Computed values

At the TM level, C6H18BGaO (space group P2_1/c, no. 14) (P = 1 GPa) shows a computed band gap of 5.66 eV.
At the DFT-r2SCAN level, NbCu3Al (space group Cmcm, no. 63) (uniaxial strain ε = -0.75% along [001]) shows a volume of 13.4 Å³/atom.